Simulation summary

Q: What does PBEsol+D3 give for a (100)-oriented GeSi₂N₄ surface in P2₁/m, monoclinic (film 13.5 angstroms in thickness)?
A: The electron affinity is 5.60 eV.